Computed values

[r²SCAN+rVV10] Pt₃S₂ (space group R32): formation energy = -0.04 eV/atom
[r²SCAN+rVV10] PdTiS₂ (space group P1̄): formation energy = -1.12 eV/atom